When Ti3Ni4Ge4 in Immm (at 9 GPa) is calculated with PBEsol (remark: doubtful: the average over energy may be far from the value at the Fermi level itself, and can even change the other way), the D(E) averaged from about 0.4 eV below to about 0.4 eV above E_F is 0.563 states/eV per atom.
We ran PBEsol on Mn2Au4Zn3 in C2/m and found that its D(E) averaged from about 0.2 eV below to about 0.2 eV above E_F is 0.493 states/eV per atom, its spin polarization around the Fermi energy is -34.25 % and its maximum local spin moment is 3.837 μ_B.
We ran LDA on SnGe3Se3Te in Pm and found that its hole effective mass (harmonic mean over directions) is 0.361 m₀.
We ran HSE06 on Pb4CdSe2Te3 in R3m and found that its theoretical energy gap is 1.04 eV.
We ran CHGNet 0.3.0 (machine-learned potential) on Ga5As2Sb3 in R3m and found that its average volume per atom is 27.3 Å^3/atom.
We ran optB88-vdW on TiInF6 in R-3m and found that its D(E) averaged from about 0.2 eV below to about 0.2 eV above E_F is 0.402 states/eV per atom and its maximum local spin moment is 0.000 μ_B.
When Ag3NO4 in P-43m is calculated with PBEsol, the lowest zone-centre optic mode frequency (negative when imaginary) is -30.81 cm⁻¹.
We ran r2SCAN on Fr2PdF5 in P4/mmm (-0.5% biaxial strain in the (001) plane) and found that its unit-cell parameter a is 6.513 Å, its unit-cell edge length c is 4.334 Å, its mass density is 5.848 g/cm³, its mean NN distance is 2.295 Å, its shortest Pd–neighbor distance in the first coordination shell is 1.966 Å and its longest Pd–neighbour distance in the first coordination sphere is 2.167 Å.
We ran r2SCAN+D3(BJ) on O1-nickel(IV) oxide in P-3m1 and found that its hole effective mass (harmonic mean over directions) is 3.393 m₀.
When TiNb11 in Cmmm (-3% uniaxial strain along [100], other dimensions held) is calculated with PBEsol, the D(E) averaged from about 0.4 eV below to about 0.4 eV above E_F is 1.389 states/eV per atom.
We ran r2SCAN0 on Cu4Cd2SnSiS2Se6 in Cm and found that its theoretical energy gap is 2.12 eV.
We ran r2SCAN on Ag2CuIn in P3m1 (at 16 GPa) and found that its volume strain ε_V is -11.78 %.